r²SCAN gives TbMgNi4 (F-43m) a calculated density of 8.33 g/cm3, a signed distance to the hull of all other phases (positive above) of -41 meV atom⁻¹ and a D(EF) of 0.57 per eV per atom.

optB86b-vdW predicts that ZrTe₂Se (P2₁/m, #11) has a calculated density of 6.43 g/cm3, a signed distance to the hull of all other phases (positive above) of 43 meV atom⁻¹ and a D(EF) of 0.26 per eV per atom.

r2SCAN+rVV10 gives Cs2LiScBr6 (R-3m) a calculated density of 4.22 g/cm3, a signed distance to the hull of all other phases (positive above) of -18 meV atom⁻¹ and an E_coh of 3.66 eV atom⁻¹.

r²SCAN predicts that Ba₂Rh₃Ir intermetallic (R3̄m, #166) has a calculated density of 10.57 g/cm3, an E_coh of 4.72 eV atom⁻¹ and a D(EF) of 0.821 per eV per atom.